Calculated properties

Calculations on TiPb₂Se₂S₂ in Fmm2, No. 42 with HISS yield a CBM effective mass of 0.27 m₀.